Compound; Symmetry; Case; measured; Method; Remark; Result
NaBaBi; P31m; Vac_Bi^× center (next to 6 Ba and 3 Na), 27-atom supercell, referenced to the pure elements; -; PBEsol+D3(BJ); doubtful: it includes the strain energy of another functional's geometry; defect formation enthalpy ΔHf 4.12 eV
rhombohedral In2O3; -; -; band gap = 3.0 eV (corundum type, approximate); PBE; -; theoretical VBM–CBM gap 1.25 eV
baddeleyite-type NbNO; -; Cl_O center, 1 out of 8; -; SevenNet-0 (machine-learned potential); -; substitutional energy 3.35 eV
RhCo3Ni; Imm2; -; -; PBEsol; -; average volume per atom 11.1 Å^3/atom
BaSrSnTiO6; Pmm2; -; -; PBE; -; Debye temperature derived from elastic moduli 509.8 K
Ta3W3C5; Cm; -; -; revPBE; doubtful: it includes the strain energy of another functional's geometry; enthalpy of formation -0.28 eV per atom
AlBN2; P3m1; Mg_Al center (site 1 of 2), -2% biaxial strain in the (0001) plane (indexed on the ordered cell), 1 in 8; -; PBEsol; -; "lattice parameter along the a axis 2.785 Å; c 9.527 Å; ⟨d⟩ from the doped site to its 4 NNs 1.921 Å; change in cell volume per atom 1.244 %"
Nb2BP; P6_3/mmc; (11-20) surface plane, 8.4-Å-thick slab; -; PET-MAD-S 1.6 (machine-learned potential); -; E_surf 3.02 J m-2
Mo2SSe2Te; P3m1; neutral Te-on-Mo antisite (next to 3 S and 3 Se), 24-atom cell, from the pure elements; -; PET-OMAD-S+D3(BJ) (machine-learned potential); -; defect formation enthalpy ΔHf 4.97 eV
GeSiN2O; P2_1; (100) surface plane, 14.5-Å-thick slab; -; PET-OMat-S (machine-learned potential); -; E_surf 1.67 J m-2
CdHgS2; P-4m2; Ga substituting for Cd, 1 in 8; -; SevenNet-l3i5+D3(BJ) (machine-learned potential); -; substitutional energy -0.24 eV
ordered In0.25Ga0.75N; P3m1; Vac_N^× center (site 1 of 4), 32-atom supercell, referenced to the pure elements; -; PBEsol; -; defect formation enthalpy ΔHf 3.41 eV
Cd4HgTe5; Imm2; -; -; PET-OMat-S+D3(BJ) (machine-learned potential); -; enthalpy of formation -0.30 eV per atom
MgH2; Imma; Vac_H^× center (2-fold site), supercell of 72 atoms; -; PBEsol; -; "avg. 1NN radial relaxation around the defect (+ outward, − inward) -0.123 Å; maximum atomic displacement in the host lattice 0.181 Å"
CdGeN2; R3m; (11-20) surface, 10.0 Å film; -; LDA; -; CBM depth below vacuum 5.34 eV
rokühnite (H4FeO2Cl2); -; -; -; r²SCAN; -; maximum local spin moment 3.661 μ_B
ordered MgSn0.5Si0.5N2; I-4; Al_Sn center, 1 out of 4; -; PBEsol+D3; doubtful: the moment doesn't fit the electron count, so bands are partly filled on this k-mesh; "net spin magnetization integrated over the cell 0.888 μ_B; maximum local spin moment 0.069 μ_B"
ordered CdS0.5Se0.5; R3m; P_Se center (site 2 of 2), 12.5% P doping; -; HSE06; -; theoretical ε(lowest unoccupied) − ε(highest occupied) 0.000 eV
ordered Ge0.5Si0.5O2; P-42_1m; Ge_Si^× center, 24-atom supercell, referenced to the pure elements; -; r²SCAN; doubtful: it includes the strain energy of another functional's geometry; defect formation enthalpy ΔHf 3.20 eV
ordered Zr0.5Ti0.5O2; I-4m2; (100) surface plane, 3.9-Å-thick slab; -; PBE; -; "mean NN distance 1.910 Å; film thickness measured between the outermost atomic centers 3.302 Å; shortest nearest-neighbor distance 1.797 Å"
MgO; -; slab cut parallel to the (110) plane, thickness ~8 Å, Cu replacing the outermost Mg atoms; -; PBE; -; work function Φ 5.46 eV
Li4AsP3Se8; Cm; -; -; revPBE; doubtful: it includes the strain energy of another functional's geometry; enthalpy of formation -0.44 eV per atom
NbTiO4; Cmmm; -; -; PBE; doubtful: it includes the strain energy of another functional's geometry; enthalpy of formation -2.76 eV per atom
CdMnTe2; P-3m1; (11-20) surface plane, 8.3-Å-thick slab; -; PBEsol; -; E_surf 0.25 J m-2
GeSi2O6; C2; -; -; PBEsol; -; average volume per atom 13.1 Å^3/atom
FeB-type TiSi; Pnma; neutral Si vacancy, 32-atom cell, Ti-rich; -; r²SCAN; doubtful: it includes the strain energy of another functional's geometry; defect formation enthalpy ΔHf 1.33 eV
Mg3Zn2O5; Immm; (001) surface, 7.5 Å film; -; r²SCAN; doubtful: it includes the strain energy of another functional's geometry; E_surf 2.39 J m-2
low cristobalite (SiO2); -; -; SiO2 (amorphous): band gap = 8.9 eV (approximate); HSE06; -; theoretical VBM–CBM gap 7.25 eV
InBAl2Sb2P2; Pmm2; -; -; PBEsol; -; "lattice parameter along the a axis 3.942 Å; unit-cell parameter b 8.093 Å; c 5.725 Å; theoretical density 4.410 g/cm³; mean NN distance 2.332 Å; average distance between each Sb atom and its closest neighbour 2.262 Å"
CuPt-ordered InP0.5As0.5; -; As_i^× center, 28-atom supercell, referenced to the pure elements; -; PBEsol; doubtful; defect formation enthalpy ΔHf 2.55 eV
NiAs-type SnCu; -; (10-10) surface plane, 14.6-Å-thick slab; -; PET-OMat-S (machine-learned potential); -; E_surf 0.69 J m-2
Cs2AgBiF6; Fm-3m; Pb_Ag center, 1 out of 4; -; WC; doubtful; "net spin magnetization integrated over the cell 0.231 μ_B; maximum local spin moment 0.058 μ_B"